Computed values

When a sheet of Ga2Te2Se is calculated with revPBE, the E_vac − E_CBM is 3.91 eV.
When cubic Ba2O6SnTi in Fm-3m is calculated with PBE, the cell volume per atom is 13.8 Å3/atom.
When orthorhombic AlB2N3 in Amm2 is calculated with PET-OMAD-S (machine-learned potential) (remark: doubtful: it includes the strain energy of another functional's geometry), the formation enthalpy is -0.99 eV per atom.
We ran LDA on rhombohedral Al3CoCu3 in R3m (+2.4% biaxial strain in the (0001) plane, other dimensions held) and found that its DOS within ~0.2 eV of E_F is 0.522 states/eV per atom, its spin polarization near E_F is -12.03 % and its largest single-site spin moment (m_max) is 0.494 μ_B.
Experiment gives unstrained O3SrZr (Pnma) a density of 5.45 g/cm³. When orthorhombic O3SrZr in Cmcm (-0.75% biaxial strain in the (001) plane) is calculated with PBEsol, the lattice parameter a is 8.079 Å, the b-axis length is 8.176 Å, the cell length c is 8.255 Å, the D_calc is 5.526 g cm⁻³, the mean nearest-neighbor separation is 2.178 Å and the minimum first-shell coordination distance d_min of Sr is 2.474 Å.
We ran PBEsol on an atomically thin sheet of BrGe2IP2Sn2 (+1.5% biaxial strain in its plane) (remark: doubtful) and found that its valence band maximum below the vacuum level is 5.35 eV.
When orthorhombic Al4CoIr2Ni in Cmmm is calculated with PBE, the DOS within ~0.2 eV of E_F is 0.406 states/eV per atom.
When rhombohedral ordered Mg0.25Zn0.75O in R3m (+2% uniaxial strain along [1-100]) is calculated with PBEsol, the mean ε_trans is -0.727 %.